1. titanium trisulfide (P21/m): r²SCAN+rVV10 theoretical widest gap near the Fermi level 0.484 eV, theoretical gap between filled and empty levels 0.484 eV [experimental value: band gap = 1.3 eV]
2. potassium thallium oxide KTlO2 (R-3m), (11-20) facet, 5.2 Å slab: HISS theoretical band gap 3.44 eV
3. intermetallic BaCuSn (P-6m2), neutral copper on the tin site (CuSn), 24-atom host supercell: r²SCAN+SOC density of states within about 0.4 eV of the Fermi level 0.570 states/eV per atom
4. Y3GaSi3 (Imm2), neutral Ga-on-Si antisite (3-fold site), 35-atom cell: r²SCAN+SOC density of states within about 0.4 eV of the Fermi level 0.430 states/eV per atom
5. intermetallic Sc2Rh4ZnSn (R-3m), lithium substituting for zinc (LiZn), 1 out of 4: HSE03 density of states within about 0.4 eV of the Fermi level 0.165 states/eV per atom
6. yttrium scandium silver sulfide Y2ScAg3S6 (P31m): HSE06 hybrid DFT volume 22.7 Å³ per atom
7. CaAuAs (P-6m2): r2SCAN meta-GGA lattice constant a 4.363 Å, lattice constant c 4.139 Å, density 7.593 g/cm³, mean distance to the nearest neighbour 2.766 Å, shortest distance between two atoms 2.519 Å
8. Ag2AuIn2Sb2 (P-1): DFT (PBEsol) (remark: doubtful: a label or description may not fit the structure that was computed) energy of mixing from Au3In2Sb2 and Ag3In2Sb2 in the C2/m structure -1.735 meV/atom